First-principles data

Crystal	Space group	System	observed	Functional	Result
BrCl2LiMg	P21/m, No. 11	(010) face, film thickness 5.6 Å	-	r²SCAN+D3(BJ)	calculated VBM–CBM gap 5.26 eV
Ge2LuO8Ta	I-4, No. 82	neutral oxygen monovacancy (site 2 of 2), 24-atom supercell, referenced to the pure elements	-	SevenNet-0+D3(BJ) (machine-learned potential)	E_form 3.87 eV
ordered MnP0.5As0.5	Pmn21, No. 31	-	-	MACE-MPA-0 (machine-learned potential)	bulk elastic modulus 115 GPa
Pt11W3	Pm, No. 6	-	-	DFT-r2SCAN	D(E) averaged from about 0.4 eV below to about 0.4 eV above EF 0.667 states/eV per atom
MgSc2YZn4	R-3m, No. 166	(10-10) face, film thickness 5.4 Å	-	DFT-PBEsol	surface energy σ 1.28 J m-2
OZn	-	beryllium on the zinc site, 1/18 substitution	undoped OZn (P63mc): band gap 3.44 eV (0 K)	DSH	calculated largest energy gap near the Fermi level 3.371 eV; calculated electronic gap between occupied and empty levels 3.371 eV
Cu7In6	R-3m	(10-11) surface, 13.3 Å film	-	PET-MAD-S 1.6 (machine-learned potential)	surface energy σ 0.69 J m-2
CHf2Tl MAX phase	-	(10-10) face, film thickness 8.6 Å	-	DFT-PBEsol	D(E) averaged from about 0.2 eV below to about 0.2 eV above EF 0.566 states/eV per atom